DFT results

InAg9Mg2 [P4/mmm]; r2SCAN meta-GGA; unscreened plasma energy of free electrons 7.43 eV; least unscreened plasma energy over polarisations 6.67 eV; lowest plasmon 7.36 eV; plasmonic quality −ε1/ε2 at 633 nm 3.7; sunlight absorbed by an opaque piece 15 %; daylight through a 10 nm film 47 %
VTaO4 [C2/m]; r2SCAN+U; mean Bader basin volume (Ta) 9.6 Å³; mean Bader basin volume (V) 8.1 Å³; mean Bader basin volume (O) 14.5 Å³
AlMg [I4_1/a]; r2SCAN meta-GGA; plasma frequency 4.85 eV; rms Fermi velocity 6.99 ×10⁵ m/s; resistivity times mean free path 15.8 ×10⁻¹⁶ Ω m²; lowest plasma frequency 4.24 eV; highest plasma frequency 5.13 eV; resistivity times mean free path along best axis 14.5 ×10⁻¹⁶ Ω m²
Sc6Ga2C [P4/mmm]; r2SCAN meta-GGA; site moments (Ga) -0.04 μB
Hf3PN6 [Cmc2_1]; r2SCAN meta-GGA; calculated band gap 0.00 eV
La6RhIn2 [P-62m]; r2SCAN meta-GGA; electrons per atom (filled shells, In 5s) 1.2; band centre from the Fermi level (filled shells, In 5s) -5.21 eV; electrons per atom (filled shells, In 5p) 2.1; band centre from the Fermi level (filled shells, In 5p) -1.19 eV
ScAg2Te3 [C2/m]; r2SCAN+rVV10; mean Bader charge (Ag) 0.06 e; mean Bader charge (Sc) 1.65 e; mean Bader charge (Te) -0.59 e
AgFr2Br5 [I4mm]; r2SCAN+rVV10; electron mass (in the ab plane) 2.9 m_e; electron mass (along c) 48 m_e
Sr3Pd2Ag7 [R-3m]; r2SCAN meta-GGA; interband ε2 (3 eV) 6.1; interband ε2 (5 eV) 3.2
ErTmH2I4 [P-6m2]; r2SCAN+rVV10; electron mass (in the ab plane) 1.2 m_e; electron mass (along c) 0.44 m_e
Pt6Ni5 [P1]; r2SCAN meta-GGA; resistivity times mean free path along worst axis 15.3 ×10⁻¹⁶ Ω m²; spin polarisation of current 54 %
Ga5NiCo4 [P4/mmm]; r2SCAN meta-GGA; shear modulus 83.6 GPa; Young's modulus 217 GPa; Poisson ratio 0.30; density 9.09 g/cm³; hydrostatic bulk modulus 181 GPa; universal anisotropy index 0.83
CeAg2K3Br9 [P-3m1]; r2SCAN+rVV10; calculated band gap 0.23 eV
LiAg2LaCl6 [R3]; r2SCAN+rVV10; distance to the next valence band 0.00 eV
PtNi2 [C2/m]; HSE06 hybrid DFT; calculated band gap 0.00 eV
Al3Zr3Si2 [P-62m]; r2SCAN meta-GGA; electrons per atom (filled shells, Zr 4d) 3.3; band centre from the Fermi level (filled shells, Zr 4d) -2.35 eV; electrons per atom (filled shells, Al 3p) 2.2; band centre from the Fermi level (filled shells, Al 3p) -3.49 eV; electrons per atom (filled shells, Si 3p) 3.0; band centre from the Fermi level (filled shells, Si 3p) -3.65 eV
Tc2SrBa3N6 [P-3m1]; r2SCAN meta-GGA; quadrupole coupling size (Tc) 70.7 MHz; highest NQR line (Tc) 11.8 MHz; field gradient Vzz (N) 6.57 ×10²¹ V/m²; field gradient's asymmetry (N) 0.31; quadrupole coupling size (N) 3.25 MHz; highest NQR line (N) 2.69 MHz
NbFeCa2O6 [P2_1/c]; r2SCAN+U; elastic constant (C44) 109 GPa; elastic constant (C55) 92.9 GPa; elastic constant (C66) 87.8 GPa; elastic constant (C15) 3.0 GPa; elastic constant (C25) 0.3 GPa; elastic constant (C35) 1.4 GPa
PtTi2 [I4/mmm]; r2SCAN meta-GGA (remark: metallic, and in good metals electrons carry most of the heat); electronic thermal conductivity by Wiedemann Franz at 300 K 38 W/(m K); bulk over shear modulus 2.21; longitudinal sound speed 5.24 km/s; transverse sound speed 2.79 km/s; mean sound speed 3.11 km/s; Debye temperature 369 K; minimum lattice thermal conductivity 0.95 W/(m K)
Hf6CoZn5 [Immm]; r2SCAN meta-GGA; states at the Fermi level per eV per atom of its element (Hf 5d) 0.78; states at the Fermi level per eV per atom of its element (Co 3d) 0.19; states at the Fermi level per eV per atom of its element (Zn 3d) 0.011
H3O2 [C2/c]; r2SCAN+rVV10; electron mass (along c) 0.50 m_e; electron mass (normal to the bc plane) 6.3 m_e
ZrMgAc2O6 [P2_1/c]; HSE06 hybrid DFT; calculated band gap 6.15 eV
Ge3Si2O25P6 [P-31c]; r2SCAN meta-GGA; electron density of states mass 0.66 m_e; effective density of conduction states at 300 K 1.4e+19 per cm³; distance to the next conduction band 0.35 eV; hole mass 6.3 m_e; hole density of states mass 9.6 m_e; effective density of valence states at 300 K 7.4e+20 per cm³
ReAg2F7 [C2/c]; r2SCAN meta-GGA; largest spin moment within a sphere 0.97 μB
SrLa4Y3Se8 [R-3m]; r2SCAN+rVV10; absorption of a small sphere in water (400 to 700 nm) 34 μm²/μm³; absorption of a small sphere in water (700 to 1350 nm) 20 μm²/μm³
OsLi3H7 [Cm]; r2SCAN meta-GGA; calculated least direct gap with spin-orbit coupling 3.43 eV
AlZnNi4Zr2 [P-3m1]; r2SCAN meta-GGA; shear modulus 59.6 GPa; Young's modulus 159 GPa; Poisson ratio 0.33; density 7.36 g/cm³; hydrostatic bulk modulus 159 GPa; universal anisotropy index 0.08
HfPdF6 [Fm-3m]; HSE06 hybrid DFT; calculated band gap 4.64 eV
GdLi3At6 [C2]; r2SCAN+rVV10 shifted to the HSE06 gap; refractive index at 589 nm (at 9° from c) 2.19; refractive index at 589 nm (nearly perpendicular to the bc plane) 2.20; refractive index at 589 nm (along b) 2.21
Cu2Ca3SrO6 [Cm]; r2SCAN meta-GGA; mean field temperature 481 K; Curie Weiss temperature -367 K; magnon bandwidth 488 meV; fastest magnon speed 270 km/s
AlZn2Cu6 [C2/m]; r2SCAN meta-GGA; interband ε2 (3 eV) 11; interband ε2 (5 eV) 6.5
CoAg2F6 [P2_1/c]; r2SCAN+U; mean Bader charge (Ag) 1.08 e; mean Bader charge (Co) 1.96 e; mean Bader charge (F) -0.69 e